Computed values

Within r2SCAN+rVV10, monoclinic Ga₂C (C2, No. 5) is found to have a formation energy from the elements of 0.03 eV per atom. rhombohedral BaIn₂RuO₆ (R3, No. 146) was studied in r²SCAN, where its atomic volume equals 13.3 Å3/atom. Within r2SCAN+rVV10, BiMoO3 (P-1) is found to have a ρ of 7.64 g/cm^3, an E_compound − E_competing phases of 73 meV/atom, an energy of cohesion of 5.13 eV per atom and a DOS at the Fermi level of 0.28 per eV per atom. rhombohedral V₃MoO₆ (R3, No. 146) was studied in G0W0@HSE06, where its minimum spin-conserving direct band gap (HSE06+G0W0) equals 2.12 eV, its exchange splitting of the conduction band minimum from G0W0 on top of HSE06 equals 0.00 eV, its HSE06+G0W0 band gap equals 2.07 eV and its valence band edge spin splitting (HSE06+G0W0) equals 0.00 eV. Within r²SCAN, orthorhombic TiOs₃O₈ (Immm, No. 71) is found to have an atomic volume of 10.7 Å3/atom. Within r2SCAN+rVV10, trigonal MgGeBi₂ (P3m1, No. 156) is found to have a formation energy from the elements of -0.08 eV per atom. hexagonal MnCo₂Al₂B (P6₃/mmc, No. 194) was studied in r²SCAN, where its ρ equals 5.74 g/cm^3, its energy of cohesion equals 4.51 eV per atom and its DOS at the Fermi level equals 0.442 per eV per atom. Sc2SnO5 (C2/m) (no spin) was studied in r²SCAN, where its atomic volume equals 12.1 Å3/atom. tetragonal CsMnP (P4/nmm, No. 129) was studied in r2SCAN+rVV10, where its bulk modulus B0 equals 25 GPa. monoclinic Ag₂GaAlO₄ (P2/c, No. 13) was studied in r²SCAN, where its ρ equals 6.80 g/cm^3, its E_compound − E_competing phases equals 4 meV/atom and its energy of cohesion equals 4.74 eV per atom. Within r²SCAN, Cr3CoNiSiC (F-43m) (remark: the magnetic order is undecided) is found to have a maximum local magnetic moment of 2.00 μ_B, a spontaneous magnetization of 0.09 T, a spin polarization ratio at the Fermi energy (absolute value) of 33 % and an energy change from FM to the most stable non-FM ordering of -61 meV per magnetic atom. Within r²SCAN, monoclinic HfO₂ (C2/m, No. 12) is found to have a formation energy from the elements of -3.72 eV per atom. Experiment gives HfO2 (monoclinic, P21/c) a formation enthalpy of -1113 kJ/mol (298 K).